When SrScAgSSe2 (Cmcm) is calculated with r2SCAN+D3(BJ)-ATM, the calculated min. direct gap is 1.543 eV.